Simulation summary

With transition-state theory with Eckart tunneling on PW6B95-D3(BJ)//ωB97X-D3(BJ), we obtain for the gas-phase reaction Al(CH3)3 + SiH(NH2)3 → AlH(CH3)2 + Si(CH3)(NH2)3 (second reactant: a molecular model of a hydride on nitride; surface modeled: silicon nitride) (remark: not checked against measurements; the pair has a much lower bound form, so the molecule may stay on the site instead; another of the model's groups binds in the highest saddle, which may lie too low) a log10 of the high-pressure-limit rate constant (cm³ molecule⁻¹ s⁻¹) at 100 °C of -21.0, a log10 of the high-pressure-limit rate constant (cm³ molecule⁻¹ s⁻¹) at 200 °C of -20.0, a log10 of the high-pressure-limit rate constant (cm³ molecule⁻¹ s⁻¹) at 300 °C of -19.3 and a log10 of the high-pressure-limit rate constant (cm³ molecule⁻¹ s⁻¹) at 400 °C of -18.8.
Calculations on the reaction Mo(MeCp)(CO)2(NO) → Mo(MeCp)(CO)2* + NO* (Mo(MeCp)(CO)2(NO) = dicarbonyl(methylcyclopentadienyl)(nitrosyl)molybdenum) on bare ruthenium(0001) (supercell area of 1.01 nm²) with r²SCAN+rVV10 (remark: this method missed its lab check on barriers) yield an energy barrier with respect to the adsorbed state of 0.69 eV and a ΔETS (vs. separated reactants) of -4.31 eV.
With ωB97M-V//ωB97X-D3(BJ), we obtain for gaseous Mn(MeCp)(CO)2⁺ (quartet, cation of: dicarbonyl(methylcyclopentadienyl)manganese) a relative electronic energy of the sextet (quartet = 0) of 0.21 eV.
Calculations on the isolated neutral Li–In diatomic system (lowest state found, E(AB) − E(A) − E(B)) with scalar-relativistic Hartree-Fock (remark: not checked against measurements) yield a pair interaction energy at an interatomic distance of 0.8 Å of 81.27 eV, a pair interaction energy at an interatomic distance of 0.9 Å of 52.03 eV, a pair interaction energy at an interatomic distance of 1 Å of 34.10 eV, a pair interaction energy at an interatomic distance of 1.1 Å of 22.99 eV, a pair interaction energy at an interatomic distance of 1.2 Å of 15.93 eV and a pair interaction energy at an interatomic distance of 1.3 Å of 11.29 eV.
With LAK ΔSCF on r²SCAN geometries, we obtain for an O atom (neighbours Zn at 1.91 Å (which has 4 O), Zn at 2.04 Å (5 O), Zn at 2.06 Å (4 O), In at 2.14 Å (6 O)) in reduced-density amorphous InGaZnO4 (ρ = 5.53 g cm⁻³) (quenched, defect-free, sample ID 1) (remark: not checked against measurements; a learned potential made the glass) a XPS chemical shift ΔEb of the O 1s level relative to its mean in the defect-free film of 0.17 eV.
With RPBE//r²SCAN+rVV10, we obtain for the reaction Ru(tmm)(CO)3 → Ru(tmm)(CO)2* + CO (Ru(tmm)(CO)3 = tricarbonyl(trimethylenemethane)ruthenium) on non-crystalline RuO2 skin on Ru(0001) carrying 3.8 OH groups per nm² (native oxide of ruthenium, modelled) (supercell area of 1.57 nm²) (remark: r2SCAN+rVV10 missed its lab check on barriers; includes a change of the surface's moments; its electronic state is in doubt; one patch of a glass that a learned potential made; other bonds change too; the adsorbed molecule has a nearly broken bond) an energy barrier with respect to the adsorbed state of 0.25 eV.
Calculations on the ligand transfer F* + Hacac → acac* + HF, which hands acac to a top Al atom (originally bonded to 4 F and 2 O) on amorphous AlOF (a-AlOF) (cell area 1.39 nm²) with ωB97M-V//r²SCAN+rVV10 (remark: r2SCAN+rVV10 missed its lab check on barriers; a higher saddle may lie on the way; a lower path may exist; one site of one small amorphous model; other bonds change too; the barrier may be largely the molecule's release from another site; the starting site has a lower form) yield an ETS − E_products(ads) of 0.13 eV.
Calculations on Si-doped tetragonal ZrO2 (P42/nmc) with 6.25% of the cation sites substituted (fully relaxed Zr30Si2O64 supercell, one special quasi-random structure) with r²SCAN (remark: the same calculation in r2SCAN+rVV10 missed its lab check) yield an energy difference from the polar Pca2_1 phase, E − E(Pca2_1) of -35.0 meV per formula unit.